Computed values

Q: What does MS1 give for a thin film exposing the (001) face of Y₂Pt₆Al (about 12 Å thick (on the ordered crystal's own axes), with Au for the outermost Pt)?
A: The E_vac − EF is 4.6 eV.

Task: estimate the PBEsol result for a thin film exposing the (100) face of Sc₄Ga₂O (about 8 Å thick (on the ordered crystal's own axes)).
Answer: E_vac − EF 3.1 eV

Task: estimate the vdW-DF2 result for the (010) facet of TaRh₂ in Cmcm (11.9 Å film).
Answer: E_vac − EF 5.0 eV

Task: estimate the HSE06 result for the (112̄0) facet of Sr₂Ag₆Sn in P3̄m1 (11.9 Å film).
Answer: E_vac − EF 3.6 eV

Q: What does HISS give for the (001) facet of Ta₆Cr₅Mn in Immm (13.0 Å film)?
A: The E_vac − EF is 5.1 eV.

Task: estimate the HSE06 result for the (100) surface of ZrPt7Si2 in I4/mmm (7.9 Å film).
Answer: E_vac − EF 4.9 eV

Q: What does r2SCAN+SOC give for the (110) facet of ThSi2-type YSi₂ (8.3 Å film)?
A: The E_vac − EF is 3.9 eV.
When YSi2 (phase not stated) is measured, the work function is 3 eV.

Q: What does HSE06 give for the (110) facet of TiTaMoAl in P4mm (6.9 Å film)?
A: The E_vac − EF is 4.7 eV.

Q: What does PBEsol give for the (110) facet of MoRh₃Al₂ in P4/mmm (4.0 Å film)?
A: The E_vac − EF is 4.8 eV.

Task: estimate the r2SCAN+rVV10+SOC result for the (100) surface of Ti3Ga in Pmmn (9.2 Å film).
Answer: E_vac − EF 4.4 eV

Task: estimate the r2SCAN+SOC result for the (110) facet of AuInSb in F4̄3m (4.7 Å film).
Answer: E_vac − EF 4.5 eV

Task: estimate the PBEsol result for the (111) facet of Rb₂NbCl₆ in Fm3̄m (23.0 Å film).
Answer: E_vac − EF 3.9 eV

Q: What does HSE06 give for the (010) facet of Ca₂NiC₂ in P3̄m1 (6.6 Å film)?
A: The E_vac − EF is 3.1 eV.

Task: estimate the WC result for a thin film exposing the (110) face of TiRhAs (about 8 Å thick (on the ordered crystal's own axes), with Sb for the outermost As).
Answer: E_vac − EF 4.1 eV

Q: What does HSE06 give for the (112̄0) facet of BaPdAs in P6̄m2 (8.6 Å film)?
A: The E_vac − EF is 3.2 eV.

Q: What does r2SCAN+SOC give for the (100) surface of RhCuSe4 in P2/m (4.8 Å film)?
A: The E_vac − EF is 5.6 eV.